Computed values

formula & symmetry & system & functional & remark & calculated E_gap [eV] & experimental value \\
\hline
NiPSe3 & R-3 & sheet, 2 layers & optB88-vdW & not the ground state & 0.00 & bulk NiPSe3 (C2/m): optical gap 1.2 eV \\
MnMoNb₆ & Cmmm, no. 65 & - & AM05 & - & 0.00 & - \\
Ni6Zn2C & Fm-3m & (111) surface, 16.6 Å film & DFT-HSE06 & - & 0.00 & - \\
CuInS2 & Pnma & - & HSE03+SOC & - & 1.22 & CuInS2 (chalcopyrite, I-42d): band gap 1.5 eV \\
HCoOCl & P63mc & (11-20) surface, 4.9 Å film & PBEsol+DMFT & - & 4.68 & - \\
TiCo2Al3 & P4/mmm & (110) surface, 4.0 Å film & DFT-HSE06 & - & 0.00 & - \\
(110)-oriented Rb₃O₄F surface & I4/mmm, no. 139 & 11.4 Å thick & DFT-HSE06 & doubtful & 0.25 & - \\
(100)-oriented Cs₂N₃Br surface & P4/mbm, no. 127 & 6.3 Å thick & HSEsol & - & 4.83 & - \\